Simulation summary

[PBEsol] cementite-type Cr3C(010) slab, d_slab = 16.5 Å: surface energy = 3.77 J/m2
[r2SCAN] K3CuC4N4 (R3c, rhombohedral), neutral V_C center (3-fold site), 48 atoms/cell (remark: doubtful): calculated widest gap near the Fermi level = 1.915 eV
[SOGGA] Ag4CuNiAl2Te8 (C2, monoclinic) (remark: doubtful: it includes the strain energy of another functional's geometry): energy of mixing from Ag2CuAlTe4 and Ag2NiAlTe4 in the I-4 structure = -0.906 meV/atom
[LDA] C49 TiSi2 (Cmcm), neutral Ti vacancy, 30-atom cell: density of states within about 0.4 eV of the Fermi level = 0.289 states/eV per atom
[r2SCAN] Ba4SSe3(11-20) slab (R-3m, rhombohedral), d_slab = 9.2 Å: ionization energy = 4.07 eV
[TASK] AgNCO (P21/m, monoclinic), Ge_O center, site fraction 1/8: calculated widest gap near the Fermi level = 1.362 eV, calculated gap between filled and empty levels = 0.755 eV
[r2SCAN] Ag2ZnF5 (Cmcm), (001) surface, 15.9 Å film: mean distance to the nearest neighbour = 2.061 Å, distance between the film's outermost nuclei = 13.85 Å, shortest distance between two atoms = 1.911 Å
[PBEsol] CdP2 (Pna21), Cu substituting for P (site 1 of 2), 1 in 16: calculated widest gap near the Fermi level = 0.791 eV, calculated gap between filled and empty levels = 0.791 eV; vs experimental value: undoped CdP2 (phase not stated): band gap = 1.93 eV (approximate)
[PBEsol+SOC] Fe6Co5Ni (P-3m1), (10-10) surface, 3.4 Å film: surface energy = 2.77 J/m2
[r2SCAN] Y3AsS2(100) slab (Immm, orthorhombic), d_slab = 7.9 Å: mean distance to the nearest neighbour = 2.722 Å, distance between the film's outermost nuclei = 6.396 Å, shortest distance between two atoms = 2.620 Å
[LDA] U2Co2Al (P4/mbm), (100) surface, 7.0 Å film: net magnetic moment = 0.39 μB/atom
[HSE06] Ga3P2As (C2/m, monoclinic) (remark: doubtful: it includes the strain energy of another functional's geometry): formation energy = -0.34 eV/atom